Formula	Space group	System	lab value	Method	Result
B2 ZrZn	-	-	-	r²SCAN	spin polarization of the current (negative for minority spin) 0.00 %; minimum plasma energy ħω_p over all directions 1.90 eV; largest plasma energy ħω_p along any direction 1.90 eV; resistivity × mean free path (ρλ) 57.7 10⁻¹⁶ Ω m²; best-axis resistivity scaling figure of merit ρ_0 × λ 57.7 10⁻¹⁶ Ω m²; ρ × λ (worst-case axis) 57.7 10⁻¹⁶ Ω m²
LaScGaN3	Cc	(310) surface	-	r²SCAN	E_surf 1.31 J/m^2
Zr8Ta3SbO26	C2	(001) surface	-	r²SCAN	E_surf 1.65 J/m^2
RaTaNbSe4	Pbcm	temperature: 300	-	derived from AMSET without the carriers' screening of phonons (r²SCAN's bands fitted to HSE06's, with spin-orbit coupling), and from the phonons' Boltzmann equation (r²SCAN)	peak p-type ZT at 600 K with the lattice thermal conductivity scaled from 300 K 0.5
calcium oxide	P63/mmc	temperature: 300, grain: 20	CaO (Fm-3m): thermal conductivity = 14 W/(m K) (ceramic, pore-free)	r²SCAN	lattice thermal conductivity along the most conductive direction at 300 K (BTE, r2SCAN) 64.49 W/(m K); directionally averaged lattice thermal conductivity κ_l at 300 K for a monoisotopic composition (Peierls–Boltzmann equation, r2SCAN) 44.22 W/(m K); four-phonon scattering rate of heat-carrying phonons normalized to their total rate at 300 K (Boltzmann equation, r2SCAN functional) 5.5 %; cutoff MFP giving half of the total lattice thermal conductivity at 300 K by the BTE with the r2SCAN meta-GGA 76.8 nm; phononic thermal conductivity κ_ph parallel to the crystallographic a axis at 300 K from the BTE at the r2SCAN level 32.25 W/(m K); b-axis κ_l at T = 300 K obtained by solving the BTE with the r²SCAN functional 32.25 W/(m K)
Zn2BeTe3	Cmc21	-	-	an optimally tuned hybrid (PBE-based, with a spin-orbit correction)	theoretical energy difference ΔE_g between the smallest direct and fundamental band gaps using the optimally tuned (OT) hybrid 0.00 eV
KAsS2	R-3	-	-	HSE06	theoretical band gap 2.61 eV
TiTa4N6	P6322	gap: HSE06, wavelength: 248, period: 100, width: 30, height: 180	-	Meep, on r²SCAN	wire-grid extinction ratio (ER) at λ = 248 nm 58.9 dB; wire-grid transmittance T at λ = 248 nm 34 %
manganese silicon nitride	Pca21	-	-	Boltzmann equation in r²SCAN	fraction of the phonon thermal conductivity carried by interband tunneling at 300 K (r2SCAN BTE) 0.99 %; average phonon linewidth-to-frequency ratio at 300 K from the Boltzmann transport equation with r2SCAN 0.59 %
ordered HgGeAs0.5P1.5	C2	-	-	r²SCAN	ΔE_f 0.00 eV/atom
TaSb2	C2/m	(10-1) surface	-	r²SCAN	WF 4.86 eV
YbTa2O6	Pnma	-	-	r²SCAN	volume 12.3 Å³/atom
ZnAl3SiN5	Cm	-	-	r²SCAN	ΔE_f -1.30 eV/atom
Cs2DyAg3Te4	Pnma	(001) surface	-	r²SCAN+rVV10	E_surf 0.29 J/m^2
Ti3Mo5Rh2	P4/mmm	(111) surface	-	r²SCAN	WF 4.27 eV
Y2ZrB6	P6/mmm	(10-12) surface	-	r²SCAN	E_surf 2.42 J/m^2